DFT results

formula  symmetry  system  method  remark  result
monoclinic Ta2RuCN2  Pm, #6  -  MS-PBEl  -  density of electronic states g(E) within roughly 0.2 eV on either side of the Fermi level 0.480 states/eV per atom
cubic CrIr3  Pm-3m, #221  biaxial ε∥ = -0.75%, (110) plane  LAK  -  density of electronic states g(E) within roughly 0.2 eV on either side of the Fermi level 0.624 states/eV per atom; average electron speed at the Fermi level 6.134 10⁵ m/s; spin polarisation of the electronic states near the Fermi level 43.42 %; largest on-site spin moment 2.600 μB
monoclinic Au5Sn  C2, #5  -  mBEEF  -  density of electronic states g(E) within roughly 0.2 eV on either side of the Fermi level 0.263 states/eV per atom
GaAlNAs  R3m  +3.6% shear strain between [0001] and [11-20]  MS-B86bl  -  density of electronic states g(E) within roughly 0.2 eV on either side of the Fermi level 0.144 states/eV per atom; strain energy 2.508 meV per atom; shear stress σs 1.454 GPa
cubic CaMgZnAl  F-43m, #216  P = 3 GPa  GGA-PBEsol  -  density of electronic states g(E) within roughly 0.2 eV on either side of the Fermi level 0.292 states/eV per atom; average electron speed at the Fermi level 9.307 10⁵ m/s
Cu3Al5  Fmm2  -  GGA-PBEsol  -  density of electronic states g(E) within roughly 0.2 eV on either side of the Fermi level 0.316 states/eV per atom
tetragonal BaFe2SbAs  I4mm, #107  -  GGA-PBEsol  -  density of electronic states g(E) within roughly 0.2 eV on either side of the Fermi level 0.779 states/eV per atom; VRH shear modulus G 35.94 GPa; VRH-averaged elastic modulus E 92.80 GPa; C11 136.6 GPa; C12 46.93 GPa; C13 62.96 GPa
WRuIr2  I-4m2  on the lattice of WRuNi2  HSE12s  -  density of electronic states g(E) within roughly 0.2 eV on either side of the Fermi level 0.441 states/eV per atom; average electron speed at the Fermi level 6.614 10⁵ m/s
HfSn3Zr4N2  Fmmm  -  GGA-PBEsol  -  density of electronic states g(E) within roughly 0.2 eV on either side of the Fermi level 0.689 states/eV per atom
orthorhombic CaTi2N3  Immm, #71  -  r²SCAN+SOC  -  density of electronic states g(E) within roughly 0.2 eV on either side of the Fermi level 0.380 states/eV per atom
tetragonal RhIrCu6  P4/mmm, #123  -  r²SCAN  doubtful  density of electronic states g(E) within roughly 0.2 eV on either side of the Fermi level 0.744 states/eV per atom
trigonal V6N  P-31m, #162  in the Mn6N lattice  LDA  -  density of electronic states g(E) within roughly 0.2 eV on either side of the Fermi level 1.252 states/eV per atom
orthorhombic PdNO2F6  Cmmm, #65  P = 1.5 GPa  r²SCAN  -  density of electronic states g(E) within roughly 0.2 eV on either side of the Fermi level 0.504 states/eV per atom; spin polarisation of the electronic states near the Fermi level -92.14 %; largest on-site spin moment 0.375 μB
tetragonal MoNi2Al  P4/mmm, #123  -  r²SCAN  -  density of electronic states g(E) within roughly 0.2 eV on either side of the Fermi level 0.833 states/eV per atom; average electron speed at the Fermi level 3.556 10⁵ m/s; VRH shear modulus G 98.50 GPa; VRH-averaged elastic modulus E 256.2 GPa; C11 343.0 GPa; C12 127.1 GPa
NbTa2MoB4  Amm2  -  LDA  -  density of electronic states g(E) within roughly 0.2 eV on either side of the Fermi level 0.306 states/eV per atom
hexagonal MgPd2Ga  P6_3/mmc, #194  -  LDA  -  density of electronic states g(E) within roughly 0.2 eV on either side of the Fermi level 0.413 states/eV per atom
trigonal Ta3W2Ru  P3m1, #156  -  HSE  -  density of electronic states g(E) within roughly 0.2 eV on either side of the Fermi level 0.341 states/eV per atom
La2CuZn  Pmm2  -  mBEEF  -  density of electronic states g(E) within roughly 0.2 eV on either side of the Fermi level 0.708 states/eV per atom; average electron speed at the Fermi level 4.001 10⁵ m/s
Zr4AgAl3  I4/mmm  -  LDA (VWN)  -  density of electronic states g(E) within roughly 0.2 eV on either side of the Fermi level 0.819 states/eV per atom
hexagonal Au5Ag  P-62m, #189  -  WC  -  density of electronic states g(E) within roughly 0.2 eV on either side of the Fermi level 0.295 states/eV per atom
orthorhombic ScZr2PdCu2Al3  Amm2, #38  -  SCAN+rVV10  -  density of electronic states g(E) within roughly 0.2 eV on either side of the Fermi level 0.633 states/eV per atom
rhombohedral MoPd3  R-3m, #166  under +4.5% shear between [1-100] and [11-20]  r²SCAN  -  density of electronic states g(E) within roughly 0.2 eV on either side of the Fermi level 0.950 states/eV per atom; average electron speed at the Fermi level 4.178 10⁵ m/s; strain energy 3.674 meV per atom; shear stress σs 1.725 GPa
TaNbC2  I41/amd  -  LDA  -  density of electronic states g(E) within roughly 0.2 eV on either side of the Fermi level 0.348 states/eV per atom
AuCu2SbS4  I-42m  +2% uniaxial strain along [001]  PBEsol+D3  -  density of electronic states g(E) within roughly 0.2 eV on either side of the Fermi level 0.175 states/eV per atom